A (001) slab of Ti3W (space group P2_1/m, No. 11) was studied in r²SCAN, where its surface energy equals 1.70 J/m².

Within r2SCAN+rVV10, a (010) slab of BaGdNbO6Sr (space group P2_1, No. 4) is found to have a surface energy of 1.33 J/m².

Within r²SCAN, a (100) slab of Ag4As2O5 (space group Pnna, No. 52) is found to have a surface energy of 0.12 J/m².

A (10-1) slab of CuV2 (space group P2_1/m, No. 11) was studied in r²SCAN, where its surface energy equals 2.34 J/m².

The (10-10) surface of Mn2Ge (space group P63/mmc) was studied in r²SCAN, where its surface energy equals 1.32 J/m².

A (310) slab of AsSe4Te (space group C2/m, No. 12) was studied in r2SCAN+D3 (remark: perhaps lowered by a distortion), where its surface energy equals 0.25 J/m².

A (0001) slab of CScTa (space group P3m1, No. 156) was studied in r2SCAN+rVV10, where its surface energy equals 1.89 J/m².

Within RPBE, the (100) surface of KPbBi (space group Imm2) (remark: perhaps lowered by a distortion) is found to have a surface energy of 0.15 J/m².

The (100) surface of Ho3Cu7Si4 (space group C2/m) was studied in r²SCAN, where its surface energy equals 1.57 J/m².

The (001) surface of Ag5Hg4P8Cl5 (space group C2/m) was studied in r²SCAN, where its surface energy equals 0.38 J/m².

Within r²SCAN, a (100) slab of Co2O7Y2 (space group Fd-3m, No. 227) is found to have a surface energy of 1.90 J/m².

Within r²SCAN, a (01-11) slab of PdY2Zn16 (space group R3m, No. 160) is found to have a surface energy of 1.26 J/m².

Within r2SCAN+rVV10, the (310) surface of Ti5N2 (space group C2/c) is found to have a surface energy of 2.70 J/m².

A (116) slab of CoFe2 (space group I4/mmm, No. 139) was studied in r²SCAN, where its surface energy equals 2.88 J/m².

A (012) slab of AgAsMoO6 (space group Pnma, No. 62) was studied in r²SCAN (remark: perhaps lowered by a distortion), where its surface energy equals 0.54 J/m².

A (010) slab of Br4NaSb (space group C2/c, No. 15) was studied in r2SCAN+rVV10, where its surface energy equals 0.10 J/m².

Within r²SCAN, a (110) slab of CuGe2Hf (space group P4/nmm, No. 129) is found to have a surface energy of 1.65 J/m².

The (013) surface of TiMoB2 (space group Amm2) was studied in r²SCAN, where its surface energy equals 3.61 J/m².

A (11-20) slab of MoTa2W4 (space group R-3m, No. 166) was studied in r²SCAN, where its surface energy equals 3.31 J/m².

A (010) slab of CuHf4Rh (space group Cmmm, No. 65) was studied in r2SCAN+rVV10, where its surface energy equals 2.26 J/m².

A (104) slab of Co3Pd5 (space group P4/mmm, No. 123) was studied in RPBE, where its surface energy equals 1.26 J/m².

A (111) slab of La4O8Sn (space group C2/m, No. 12) was studied in r2SCAN+U+rVV10, where its surface energy equals 1.05 J/m².

A (11-20) slab of Al4As4CdSe (space group R3m, No. 160) was studied in r2SCAN+rVV10, where its surface energy equals 0.84 J/m².

A (10-11) slab of B2Ni8YZr (space group P6/mmm, No. 191) (no spin) was studied in r²SCAN, where its surface energy equals 2.31 J/m².

Within r²SCAN, a (100) slab of V-phase AlSc2Si2 is found to have a surface energy of 1.40 J/m².

Within r²SCAN, a (10-2) slab of BGd5O13Si2 (space group Pm, No. 6) is found to have a surface energy of 1.43 J/m².

Within r²SCAN, the (331) surface of beta1-Cu3Al (space group Fm-3m) is found to have a surface energy of 1.73 J/m².

The (102) surface of Zn2TeS (space group I-42d) was studied in r2SCAN+rVV10, where its surface energy equals 0.52 J/m².

Within r²SCAN, a (110) slab of B2GaIr5Sc2 (space group P4/mbm, No. 127) (another cut) is found to have a surface energy of 2.43 J/m².

Within r²SCAN, a (311) slab of cubic Laves phase GdRh2 is found to have a surface energy of 1.86 J/m².

Within r²SCAN, a (10-12) slab of BrCl2Na3 (space group P-3m1, No. 164) is found to have a surface energy of 0.18 J/m².

A (010) slab of CInZr3 (space group Cmcm, No. 63) was studied in r²SCAN, where its surface energy equals 1.62 J/m².